Calculations on cubic perovskite PbSnO3 (Pm-3m) with SCAN (remark: doubtful) yield a hole effective mass (harmonic mean over directions) of 1.422 m_0. With r2SCAN meta-GGA, we obtain for chalcopyrite CuAlSe2 (I-42d) a theoretical band gap of 1.51 eV. Measurements on it find a band gap of 2.71 eV (chalcopyrite).